DFT results

When F_O in amorphous In-Zn oxide (In:Zn = 5:1) (site: O, original coordination: 4 In (2.08, 2.13, 2.17, 2.27 Å)) is calculated with DFT (r2SCAN) (remark: a learned potential made the glass; not checked against measurements; one site in one model; includes a lasting rearrangement of the glass), the reaction energy for filling the oxygen vacancy with ½F2 (charge state 0 → +1, Fermi level at the CBM, negative if favorable) is -5.18 eV and the reaction energy for filling the oxygen vacancy with ½F2 (charge state +2 → +1, Fermi level at the CBM, negative if favorable) is -4.10 eV. When a free-standing 1.75 nm thick (100) film of CoSi (P213) (32 atomic layers, both faces Co/Si-terminated and cut 0.87 Å above the next Co/Si layer, 300 K, current along the less conductive in-plane <100> axis) is calculated with PBEsol + non-self-consistent spin-orbit coupling on rescaled r2SCAN geometries (remark: not checked against measurements; functionals differ widely on its moments), the Sharvin conductance per unit width is 4.39 G₀/nm, the ballistic conductance per unit area is 0.194 ×10¹⁵ S/m², the ballistic conductance per unit area relative to bulk is 2.61 and the conductivity relative to bulk at the same constant relaxation time is 2.16. When a C atom (bonded to O and Ru) of intact adsorbed tricarbonyl(2,3-dimethylbutadiene)ruthenium on (110) surface of molybdenum with a 2×1 superstructure of oxygen in threefold hollows at half-monolayer coverage (coverage = 0.89/nm2) is calculated with RPBE ΔSCF on r2SCAN+rVV10 geometries (remark: its lab check passed, but had no case like this; at best metastable, as a reacted form is lower), the C 1s core-level binding energy (CLBE, Fermi-level reference, aligned to one measured peak) is 286.35 eV. When an O atom (bonded to 1 In and 2 Ga at 1.85 to 2.18 Å) in low-density non-crystalline InGaZnO4 (mass density 5.24 g/cm³) (no defects, quench #3) is calculated with LAK on r2SCAN geometries (remark: such values missed their lab check; a learned potential made the glass), the ¹⁷O quadrupolar coupling constant C_Q is 4.05 MHz. When an In atom (neighbours O at 2.00, 2.10, 2.12 and 2.21 Å; H at 1.96 Å; nearest metal In at 3.05 Å; 1.96 Å from the defect) at an O vacancy holding one H (charge +1; as H on metal; the missing O was bonded to 4 In; nearest metals In at 2.2 Å, In at 2.2 Å, In at 2.3 Å, In at 2.3 Å and In at 3.4 Å) in amorphous indium gallium zinc oxide with an atomic ratio of In:Ga:Zn = 10:1:1 is calculated with DFT (r2SCAN) (remark: such values missed their lab check, which had only other elements; a learned potential made the glass), the nuclear quadrupole interaction constant C_Q(¹¹⁵In) is 214 MHz and the η_Q is 0.69. We ran rev-vdW-DF2 on Co(PF3)(ads) on CoSi2(111) with Si termination and found that its shortest interfacial Co–Si bond, adsorbate Co to surface Si is 2.28 Å, its shortest bond between an Co atom of the adsorbate and an Co atom of the surface is 2.59 Å, its adsorbate Co–P bond length is 2.06 Å and its adsorbate F–P bond length is 1.58 Å. We ran r2SCAN+rVV10 on the band of the wag of NH2 bonded to Si (one mode per cell) on amorphous Si3N4 with 4.3 NH2 and 4.3 NH per nm² (1.2 nm² cell) (remark: one small patch, and a learned potential made the glass; less sure, as it couples to atoms that were held) and found that its relative contribution of the named vibration to the band is 64 %. When a surface In atom (bonded to 3 P, and to Cl of the adsorbate; 0.3 Å below the adsorbate-free surface's top heavy atom) beside reacted HCl (split into Cl (on In) and H (on P)) on bare InP (110) substrate (coverage = 0.68/nm2) is calculated with HSE06 ΔSCF on r2SCAN+rVV10 geometries (remark: its lab check passed, but had no case like this; its calibration, in a metal, may not carry over; other products may be lower), the In 3d5/2 BE (vs. E_vac of the adsorbate-free surface, one-point calibration to experiment) is 448.85 eV.